DFT results

| Compound | Symmetry | System | Functional | Remark | Result |
|---|---|---|---|---|---|
| tetragonal ordered BaS0.25Se0.75 | P4/mmm | - | GGA-PBEsol | - | hole conductivity effective mass (directional harmonic mean) 0.487 m_0; arithmetic mean of the Voigt and Reuss shear moduli 23.48 GPa; aggregate Young's modulus Y (VRH) 59.29 GPa; C11 71.03 GPa; C12 39.06 GPa |
| monoclinic Co2 Ni1 Ru2 | P2/m | ε_biax = -3% in the (001) plane | r²SCAN | without LO-TO splitting | highest optical phonon frequency at Γ 281 cm-1 |